Crystal; Space group; System; Method; Remark; Result; expt.
CrHf2Si2; #127; -; DFT (PBEsol); -; density of states within about 0.2 eV of the Fermi energy 0.494 states/eV per atom; -
Ni3WZn2; #123; (110) face, 11.3 Å thick film; MACE-MPA-0 (machine-learned potential); -; surface energy per unit area 1.95 J/m2; -
O4Ra2Zr; #139; -; HSE06 hybrid DFT; -; "a 4.227 Å; unit cell dimension c 13.88 Å; volumetric mass density 8.135 g/cm^3; nearest-neighbor distance averaged over all atoms 2.304 Å; shortest interatomic distance 2.105 Å"; -
ScV2; #139; (110) face, 6.7 Å thick film; DFT-LDA; -; computed band gap 0.00 eV; -
Sc2SiS; -; (11-20) film, about 7 Å thick ({110} on the underlying cubic axes), with Ga for the outermost Sc; HSE06 hybrid DFT; -; work function Φ 4.40 eV; -
O2Zr; #12; neutral missing Zr atom (site 1 of 2), O-rich environment, 36 atoms per supercell; MACE-MPA-0 (machine-learned potential); -; E_f 4.17 eV; -
Fe4MoV5; #123; -; r2SCAN meta-GGA; doubtful; "a 2.981 Å; unit cell dimension c 14.74 Å; volumetric mass density 7.277 g/cm^3; nearest-neighbor distance averaged over all atoms 2.567 Å; shortest interatomic distance 2.559 Å"; -
IrLaSn; #189; (10-10) face, 6.4 Å thick film; SG4; doubtful: it includes the strain energy of another functional's geometry; surface energy per unit area 1.26 J/m2; -
Au3In4Sb2; Immm; (010) surface, 7.0 Å film; mBEEF; doubtful: the cell's symmetry or starting geometry may have kept it from a lower structure; density of states within about 0.2 eV of the Fermi energy 0.412 states/eV per atom; -
FeCo3; R-3m; (11-20) surface, 4.9 Å film; DFT (PBEsol); -; "nearest-neighbor distance averaged over all atoms 2.363 Å; slab thickness between the outermost nuclei 3.784 Å; shortest interatomic distance 2.346 Å"; -
CdTe; #136; -; r2SCAN meta-GGA; -; ΔEf -0.52 eV atom⁻¹; CdTe (F-43m): formation enthalpy = -92.5 kJ/mol (single crystal, 298 K)
Br4Cl2Rb2Te; #87; Sb on the Te site, 1 of 4 replaced; PET-OMat-S (machine-learned potential); -; energy of substitution -0.48 eV; -
Al2In4P5Sb; #1; As on the P site (site 5 of 5), 1 of 10 replaced; HSE06 hybrid DFT; -; "computed widest DOS gap near the Fermi level EF 1.248 eV; computed energy of the lowest unoccupied state relative to the highest occupied state 1.248 eV"; -
Bi3Ga3Zr10; #189; Ta on the Zr site (next to 3 Bi, 3 Ga and 2 Zr), 10% Ta-doped; r2SCAN meta-GGA; -; "a 8.364 Å; unit cell dimension c 5.715 Å; average distance from the impurity site to the 8 nearest atoms 2.905 Å; per-atom volume change ΔV/V0 -1.782 %"; -
BiInS2; #12; (010) face, 5.6 Å thick film; HISS; -; computed band gap 1.34 eV; -
CoFe3NiPd; #6; -; GAM; -; net spin moment 1.88 μB/atom; -
Ag2ZnSnS2Te2; Fmm2; neutral S vacancy, 32-atom cell, from the pure elements; r2SCAN+SOC; doubtful: it includes the strain energy of another functional's geometry; E_f 1.81 eV; -
Pd2Si2Zr; #36; (010) face, 11.2 Å thick film; r2SCAN meta-GGA; -; density of states within about 0.2 eV of the Fermi energy 0.464 states/eV per atom; -
MnCo2Ge; Fm-3m; Mo substituting for Ge, 1 in 8; PBEsol+DMFT; -; "maximum long-time d-shell magnetic moment in the paramagnetic phase 3.431 Bohr magnetons; maximum short-time (τ = 0) d-shell moment 3.600 Bohr magnetons"; -
Au; #12; -; rMS-RPBEl; -; density of states within about 0.4 eV of the Fermi energy 0.290 states/eV per atom; -
AgCl; #160; (11-20) face, 4.2 Å thick film; r2SCAN meta-GGA; -; "nearest-neighbor distance averaged over all atoms 2.461 Å; slab thickness between the outermost nuclei 2.913 Å; shortest interatomic distance 2.441 Å"; -
In2MnZnF6; Fm-3m; Ga substituting for Mn, 1 in 4; r2SCAN meta-GGA; -; "a 8.340 Å; average distance from the impurity site to the 6 nearest atoms 1.923 Å; per-atom volume change ΔV/V0 -0.228 %"; -
CoPdSb2; #164; -; HSE06 hybrid DFT; -; density of states within about 0.4 eV of the Fermi energy 0.431 states/eV per atom; -
Cs4O4Pt; -; slab model of the (010) surface, thickness t ≈ 13 Å (ordered-cell indices); DFT (PBEsol); -; work function Φ 3.40 eV; -
orthorhombic SiS2; Ibam; Se substituting for Si, 1 in 12; r2SCANh; -; "computed widest DOS gap near the Fermi level EF 2.860 eV; computed energy of the lowest unoccupied state relative to the highest occupied state 2.860 eV"; -
ScGe2TaO8; I-4m2; -; SOGGA; -; "computed widest DOS gap near the Fermi level EF 3.820 eV; computed energy of the lowest unoccupied state relative to the highest occupied state 3.820 eV"; -
beta-YF3-type F3Gd; -; (010) face, 10.4 Å thick film; N12; -; maximum atom-resolved spin moment 6.787 Bohr magnetons; -
Hf2InNb2; #139; Al on the In site, 1 of 5 replaced; HSE06 hybrid DFT; -; energy of substitution -0.09 eV; -
Cs2S2Se; #36; neutral Cs self-interstitial, 40-atom host supercell, chemical potentials taken from the elemental phases; HSE06 hybrid DFT; doubtful: it includes the strain energy of another functional's geometry; E_f 1.34 eV; -
ordered Ga0.6Al0.4P; #5; (100) face, 12.9 Å thick film; HSE06 hybrid DFT; -; ionization potential 5.22 eV; -
ordered PtSSe0.75Te0.25; #156; neutral H in an interstitial position, 36-atom supercell; HSEsol; -; density of states within about 0.4 eV of the Fermi energy 0.181 states/eV per atom; -
Al3PdZr2; #166; Y on the Zr site, 1 of 8 replaced; DFT-LDA; -; density of states within about 0.4 eV of the Fermi energy 0.851 states/eV per atom; -